Q: What does r²SCAN+rVV10 give for Cu₃SeTe₃V in #160?
A: The K0 is 39 GPa.